First-principles data

Calculations on diffusion of the pair of substitutional Si and a vacancy on Al sites along the Σ3 (112)[1-10] symmetric tilt grain boundary in CsCl-type IrAl with r²SCAN (remark: not checked against measurements) yield an energy change on moving the defect from bulk IrAl to the boundary (negative if energetically favourable) of 0.07 eV.